GeSi4H2Br (#12) by r²SCAN+rVV10 => density 2.60 g/cm^3, ΔE vs. competing phases 56 meV atom⁻¹, cohesive energy of the solid 3.78 eV/atom
CaYSi2Te6 (#4) by r²SCAN+rVV10 => density 5.17 g/cm^3, ΔE vs. competing phases 83 meV atom⁻¹, cohesive energy of the solid 3.90 eV/atom, DOS(E_F) 0.59 per eV per atom
MgTiO3 (Ibca) by r2SCAN meta-GGA => density 3.87 g/cm^3, ΔE vs. competing phases 21 meV atom⁻¹, cohesive energy of the solid 6.20 eV/atom [expt.: MgTiO3 (geikielite, ilmenite type, R-3): density = 3.896 g/cm³ (299 K, X-ray diffraction)]
Zn2Zr7N10 (#12) by r2SCAN meta-GGA => density 5.85 g/cm^3, ΔE vs. competing phases 40 meV atom⁻¹, cohesive energy of the solid 6.30 eV/atom, DOS(E_F) 0.08 per eV per atom
Cu4Al3 (R-3) by r2SCAN meta-GGA => density 6.30 g/cm^3, ΔE vs. competing phases 24 meV atom⁻¹, cohesive energy of the solid 3.98 eV/atom, DOS(E_F) 0.15 per eV per atom [expt.: Cu4Al3 (ζ): density = 5.6 g/cm³]
CrO(PO4) (#85) by r2SCAN meta-GGA => density 3.35 g/cm^3, ΔE vs. competing phases -6 meV atom⁻¹, cohesive energy of the solid 5.11 eV/atom
Li2TaGa (#99) by r2SCAN meta-GGA => density 6.70 g/cm^3, cohesive energy of the solid 3.48 eV/atom, DOS(E_F) 0.277 per eV per atom
Ni4Ge3As (#6) by DFT (PBEsol) => density 8.25 g/cm^3, ΔE vs. competing phases 9 meV atom⁻¹, DOS(E_F) 0.40 per eV per atom